Calculated properties

compound; symmetry; functional; formation energy [eV/atom]
SnPSeS2; Pc; r2SCAN+rVV10; -0.38